formula	system	method	remark	result
clean (111) surface of copper	reaction hexyne → C6H9* + H* (by C-H scission; hexyne = 3-hexyne), 0.88 nm² supercell	RPBE//r²SCAN+rVV10	r2SCAN+rVV10 missed its lab check on barriers	Ea from the adsorbed state 1.33 eV; transition-state energy relative to the separated reactants 1.42 eV
amorphous Ga2O3	Ga atom (neighbours O at 1.81, 1.83, 1.85 and 1.86 Å; nearest metal Ga at 3.02 Å; 4.39 Å from the defect) at an O vacancy (charge +1; the missing O was bonded to 3 Ga; nearest metals Ga at 1.7 Å, Ga at 2.0 Å, Ga at 2.3 Å, Ga at 3.1 Å and Ga at 3.6 Å)	HSE06 on r²SCAN geometries	not checked against measurements; a learned potential made the glass; this method's Ga and In couplings were 30 to 70% too small in two measured radicals; the isotropic part lacks core polarization; this form is never the stable one in HSE06	a_iso for ⁶⁹Ga 55.6 MHz; principal hyperfine parameter Aii(⁶⁹Ga), smallest by absolute value 52.4 MHz; principal ⁶⁹Ga hyperfine coupling constant of intermediate magnitude 53.2 MHz; largest-magnitude principal value of the ⁶⁹Ga hyperfine tensor 61.1 MHz
conversion of adsorbed NH2 and adsorbed oxygen into adsorbed NH and adsorbed OH on Ru(10-11)	-	rev-vdW-DF2	the barrier may be too low, as DFT didn't follow the whole path	N-H bond length in the transition state (breaking bond) 1.39 Å; H···O distance in the TS geometry (bond making) 1.13 Å; ν_imag of the transition state (magnitude, slab frozen) 773 1/cm; total net Bader charge of the adsorbed species in the TS geometry -1.08 e; ZPE correction to Ea,fwd -0.14 eV
Mn(CO)4(NO) (solid)	crystal of discrete molecules packed in C2/c, 2 f.u. in the primitive cell	rev-vdW-DF2	the crystal's bond lengths may be wrong, to judge by measurements	mean r(Mn–C) 1.837 Å; mean r(Mn–N) 1.686 Å; min. intermol. O-C dist. 3.13 Å; shortest O···O contact between neighboring molecules 3.04 Å; min. intermol. O-N dist. 3.35 Å; min. intermol. Mn-O dist. 3.72 Å
the gas-phase dissociation GaMe2(O2CH) → GaMe2 + O2CH	-	PBE0-D3(BJ)//ωB97X-D3(BJ)	not checked against measurements	bond dissociation energy (BDE) at 0 K 4.87 eV
gas-phase dissociative ionization e⁻ + WO2(OEt)2 → WO2(OEt)⁺ + OEt + 2 e⁻	-	ωB97M-V//ωB97X-D3(BJ)	not checked against measurements; a structure keeps a stray imaginary mode	reaction threshold energy from thermochemistry at 0 K 13.26 eV
N/NiSi(010), MnP-type substrate, one adsorbed N atom per cell	A = 114 Å² per surface cell	r²SCAN + Boltzmann transport	this method missed its lab check on pure metals	non-specularity 1 − p of electron scattering (0 if specular) 0.737; direction-averaged (ρ − ρ_bulk)·d per surface of a thick film 15.98 μΩ cm nm; thickness-normalised excess resistivity Δρ·d for one surface of a thick film, current in the [100] direction 12.63 μΩ cm nm; thickness-normalised excess resistivity Δρ·d for one surface of a thick film, current in the [001] direction 19.33 μΩ cm nm; σd (diffuse scattering, per defect) 39.2 Å²; rise in ρd above the clean-surface value, normalised to one defect per nm² 8.50 μΩ cm nm
gaseous AlCl(PH3)⁺	doublet, cation of: chloro(phosphine)aluminium	ωB97X-D3(BJ)	-	energy of zero-point vibrations 0.788 eV; lowest normal-mode frequency (harmonic) 68 1/cm; highest harmonic vibrational frequency 2559 1/cm